First-principles data

formula; case; functional; remark; result
amorphous SiO2 with a surface OH density of 4.1 nm⁻²; "band of the antisymmetric C-H stretch of CH2 bonded to C and Si (mixed with the antisymmetric C-H stretch of CH2 bonded to two C; one mode per cell) at the reacting site after the step O-H* + Si(nPr)Cl3 → O-Si(nPr)Cl2* + HCl, 1.5 nm² per periodic cell"; rev-vdW-DF2; "not checked against measurements; one small patch, and a learned potential made the glass; the product may have lower forms"; infrared intensity (per cell, field normal to the surface) 5.3 km/mol
otherwise hydrogen-terminated Ge(110) surface; band of the scissor of PH2 bonded to Ge (one mode per cell) at the reacting site after the step PH3(g) → PH2* + H* (at two bonded surface atoms (bare Ge and bare Ge)), 1.4 nm² per periodic cell; r2SCAN+rVV10; "not checked against measurements; this method's intensities are noisy on Si and Ge, and weak ones by twofold or more; the product may have lower forms"; infrared intensity (per cell, field normal to the surface) 0.0 km/mol
otherwise hydrogen-terminated Si(110) surface; band of the Si-H stretch of SiH bonded to Ge (one mode per cell) at the reacting site after the step SiH2Cl* → SiH* + HCl(g) (at two bonded surface atoms (Ge-SiH2Cl and Ge-H)), 1.3 nm² per periodic cell; rev-vdW-DF2; "not checked against measurements; the product may have lower forms"; infrared intensity (per cell, field normal to the surface) 6.3 km/mol
(0001)-oriented β-Si3N4 with 6.0 NH2 and 6.0 NH surface species per nm²; "band of the Si-N stretch of NH2 bonded to Si (mixed with the motion of the slab's own bonds; 2 modes per cell) at the reacting site before the step N-H* + SiMe2(NMe2)2 → N-SiMe(NMe2)2* + CH4, 1.5 nm² per periodic cell"; PBEsol; "not checked against measurements; rough, from few k-points"; infrared intensity (per cell, summed over both in-plane directions) 250 km/mol
fluorinated bixbyite In2O3(111), with 10.1 F per nm²; band of the In-F stretch of F bonded to In (one mode per cell), 1.8 nm² per periodic cell; PBEsol; "not checked against measurements; one of several forms of this termination; noisy force constants"; infrared intensity (per cell, field normal to the surface) 23 km/mol
hydroxylated α-Al2O3(0001), with 15.3 bridging OH per nm²; band of the antisymmetric deformation of CH3 bonded to Si (6 modes per cell) at the reacting site after the step O-H* + SiMe3(NMe2) → O-SiMe3* + HNMe2, 1.4 nm² cell; r2SCAN+rVV10; "not checked against measurements; the product may have lower forms"; infrared intensity (per cell, field normal to the surface) 6.2 km/mol
AlN(10-10) fully covered with Al–OH and N–H groups (one adsorbate per top-layer Al or N); band of the torsion of OH bonded to Al (6 modes per cell), 0.9 nm² per periodic cell; PBEsol; "not checked against measurements; less sure, as it couples to atoms that were held; rough, from few k-points"; infrared intensity (per cell, summed over both in-plane directions) 150 km/mol
HfO2(-111) (monoclinic, hydroxylated, terminal OH 2.3/nm², bridging OH 2.3/nm²); band of the O-H stretch of hydrogen-bonded OH bonded to two Hf (one mode per cell) at the reacting site before the step O-H* + O-HfCl3* → (O)2HfCl2* + HCl (earlier: HfCl4 binds at O-H and loses Cl as HCl), 1.3 nm² per periodic cell; PBEsol; not checked against measurements; infrared intensity (per cell, field normal to the surface) 34 km/mol
hydrogen-terminated Si0.5Ge0.5(100) (2×1 reconstruction, one hydrogen atom at each end of every dimer); band of the Ge-H stretch of GeH bonded to Ge and two Si (2 modes per cell), 1.2 nm² per periodic cell; PBEsol; "not checked against measurements; one random arrangement of the alloy"; infrared intensity (per cell, field normal to the surface) 24 km/mol
clean Ru(0001) surface; band of the antisymmetric C-H stretch of CH3 bonded to O (2 modes per cell) at the reacting site before the step OMe* + H* → MeOH (earlier: MeOH dissociates at a bond to H), 1.0 nm² per periodic cell; PBEsol; not checked against measurements; infrared intensity (per cell, field normal to the surface) 0.0 km/mol
hydroxylated (010) β-Ga2O3 (OH coverage: 5.8 nm⁻² terminal, 5.8 nm⁻² bridging); "band of the bend of OH bonded to two Ga (mixed with the bend of OH bonded to Ga; the 4th highest in wavenumber of 6 such; 2 modes per cell), 1.4 nm² per periodic cell"; r2SCAN+rVV10; "not checked against measurements; noisy force constants"; infrared intensity (per cell, field normal to the surface) 73 km/mol